When monoclinic IrCu$_2$Al (P2/m) is calculated with PET-OMAD-S (machine-learned potential), the minimum optical phonon frequency ω$_{min}$ at the Γ point (imaginary modes negative) is 79.23 cm^-1.
We ran DFT-LDA on cubic MgHfIrTl (F$\bar{4}$3m) and found that its minimum optical phonon frequency ω$_{min}$ at the Γ point (imaginary modes negative) is 126.0 cm^-1.
We ran HSE06 hybrid DFT on Lu2InGaN4 (Amm2) and found that its minimum optical phonon frequency ω$_{min}$ at the Γ point (imaginary modes negative) is 70.68 cm^-1.
We ran PET-OMat-S (machine-learned potential) on triclinic In$_5$SnSb$_3$Te (P1) (-3.6% axial strain in the [010] direction) and found that its minimum optical phonon frequency ω$_{min}$ at the Γ point (imaginary modes negative) is 42.08 cm^-1.
When tetragonal HfIr$_2$Ga (I4/mmm) ((001)-plane biaxial strain: -0.8%) is calculated with HSE06 hybrid DFT, the minimum optical phonon frequency ω$_{min}$ at the Γ point (imaginary modes negative) is 127.6 cm^-1.
We ran r2SCAN meta-GGA on BaCu2GeS3Se (P1) (+2% biaxial strain in the (100) plane) and found that its minimum optical phonon frequency ω$_{min}$ at the Γ point (imaginary modes negative) is 38.07 cm^-1.
We ran DFT (PBEsol) on rhombohedral Li$_4$SrSb$_2$ (R$\bar{3}$m) (+1.5% [1$\bar{1}$00]/[0001] shear strain) and found that its minimum optical phonon frequency ω$_{min}$ at the Γ point (imaginary modes negative) is 64.94 cm^-1.
When NbWRuC3 (Amm2) is calculated with DFT (PBEsol), the minimum optical phonon frequency ω$_{min}$ at the Γ point (imaginary modes negative) is 142.0 cm^-1, the electron-phonon coupling strength λ is 0.425 and the electron mean free path at room temperature is 5.362 nm.
When LiInTe2 (P-3m1) is calculated with r2SCAN meta-GGA, the minimum optical phonon frequency ω$_{min}$ at the Γ point (imaginary modes negative) is 82.10 cm^-1.
When SiGe (R-3m) (+2% biaxial strain in the (11-20) plane) is calculated with r2SCAN meta-GGA, the minimum optical phonon frequency ω$_{min}$ at the Γ point (imaginary modes negative) is 61.15 cm^-1.
When orthorhombic Ti$_2$In (Cmcm) is calculated with PET-MAD-S 1.6 (machine-learned potential), the minimum optical phonon frequency ω$_{min}$ at the Γ point (imaginary modes negative) is 71.51 cm^-1.
We ran MACE-MPA-0 (machine-learned potential) on rhombohedral ZnIn$_4$P$_4$S (R3m) and found that its minimum optical phonon frequency ω$_{min}$ at the Γ point (imaginary modes negative) is 38.70 cm^-1.
We ran SevenNet-l3i5 (machine-learned potential) on MnPdCuGe2 (I-4m2) and found that its minimum optical phonon frequency ω$_{min}$ at the Γ point (imaginary modes negative) is 46.47 cm^-1.
We ran r2SCAN meta-GGA on cubic FrCsAgGaCl$_6$ (F$\bar{4}$3m) (constrained to the FrCsAgInCl$_6$ lattice) and found that its minimum optical phonon frequency ω$_{min}$ at the Γ point (imaginary modes negative) is 34.28 cm^-1, its mean electronic dielectric constant ε$_∞$ is 3.375, its orientationally averaged refractive index in the long-wavelength limit is 1.837 and its signed birefringence (n$_ε$ − n$_ω$) is 0.000.
We ran r2SCAN meta-GGA on trigonal Hf$_2$ZrCN$_2$ (P3m1) (+3% axial strain along [11$\bar{2}$0] at fixed cross-section) and found that its minimum optical phonon frequency ω$_{min}$ at the Γ point (imaginary modes negative) is 85.77 cm^-1.
When Ga3Al2P3N2 (R3m) is calculated with r2SCAN meta-GGA, the minimum optical phonon frequency ω$_{min}$ at the Γ point (imaginary modes negative) is 63.67 cm^-1.
We ran DFT (PBEsol) on monoclinic Rh$_3$Cu$_6$InSn$_2$ (C2/m) (+4.5% [010]/[100] shear strain) and found that its minimum optical phonon frequency ω$_{min}$ at the Γ point (imaginary modes negative) is 73.09 cm^-1.
We ran HSE12 on orthorhombic Zn$_2$In (Cmcm) and found that its minimum optical phonon frequency ω$_{min}$ at the Γ point (imaginary modes negative) is 32.47 cm^-1.
We ran optPBE-vdW on hexagonal KLiTe (P$\bar{6}$m2) and found that its minimum optical phonon frequency ω$_{min}$ at the Γ point (imaginary modes negative) is 91.91 cm^-1.
We ran DFT (PBEsol) on cubic Ag$_3$Cd (Pm$\bar{3}$m) (constrained to the Ag$_3$In lattice) and found that its minimum optical phonon frequency ω$_{min}$ at the Γ point (imaginary modes negative) is 101.5 cm^-1.
We ran MACE-MPA-0+D3(BJ) (machine-learned potential) on rhombohedral In$_4$Al$_4$NAs$_7$ (R3m) (P = 3 GPa) and found that its minimum optical phonon frequency ω$_{min}$ at the Γ point (imaginary modes negative) is 21.43 cm^-1.
When CaTiF6 (Fm-3m) is calculated with r²SCAN+D3(BJ)-ATM, the minimum optical phonon frequency ω$_{min}$ at the Γ point (imaginary modes negative) is -28.25 cm^-1, the mean electronic dielectric constant ε$_∞$ is 2.054, the orientationally averaged refractive index in the long-wavelength limit is 1.433 and the signed birefringence (n$_ε$ − n$_ω$) is 0.000.
When cubic Ti$_4$N (Pm$\bar{3}$m) is calculated with DFT (PBEsol), the minimum optical phonon frequency ω$_{min}$ at the Γ point (imaginary modes negative) is 196.2 cm^-1.
We ran HSE06+D3 on monoclinic RhScBr$_6$ (C2) and found that its minimum optical phonon frequency ω$_{min}$ at the Γ point (imaginary modes negative) is 61.53 cm^-1.
When rhombohedral Cd$_4$Zn$_3$S$_6$Se (R3m) ((0001)-plane biaxial strain: -0.5%) is calculated with SevenNet-l3i5 (machine-learned potential), the minimum optical phonon frequency ω$_{min}$ at the Γ point (imaginary modes negative) is 22.41 cm^-1.
We ran DFT (PBEsol) on Ba2BiTaO6 (C2/m) (+3% biaxial strain in the (100) plane, other dimensions held) and found that its minimum optical phonon frequency ω$_{min}$ at the Γ point (imaginary modes negative) is -75.98 cm^-1, its mean electronic dielectric constant ε$_∞$ is 5.727 and its orientationally averaged refractive index in the long-wavelength limit is 2.393.
When HfSnPt2Se8 (P2/m) (-1.2% uniaxial strain along [100]) is calculated with r²SCAN+D3(BJ), the minimum optical phonon frequency ω$_{min}$ at the Γ point (imaginary modes negative) is -65.70 cm^-1.
When TiPt4Al (Cmmm) (+3% biaxial strain in the (001) plane) is calculated with DFT (PBEsol), the minimum optical phonon frequency ω$_{min}$ at the Γ point (imaginary modes negative) is 49.85 cm^-1.
When trigonal HfPtSSe$_3$ (P3m1) (P = 6 GPa) is calculated with rVV10, the minimum optical phonon frequency ω$_{min}$ at the Γ point (imaginary modes negative) is 40.89 cm^-1.
We ran DFT (PBEsol) on rhombohedral ZrHgTe$_2$ (R$\bar{3}$m) and found that its minimum optical phonon frequency ω$_{min}$ at the Γ point (imaginary modes negative) is 34.14 cm^-1.
We ran r2SCAN meta-GGA on rhombohedral MgZn$_3$S$_3$Se (R3m) and found that its minimum optical phonon frequency ω$_{min}$ at the Γ point (imaginary modes negative) is 84.53 cm^-1 and its κ$_L$ along the c axis at room temperature is 14.49 W/m-K.
When cubic ZrMoZn$_4$ (F$\bar{4}$3m) (+1% equibiaxial strain in (111), other strain components zero) is calculated with DFT (PBEsol), the minimum optical phonon frequency ω$_{min}$ at the Γ point (imaginary modes negative) is 95.14 cm^-1.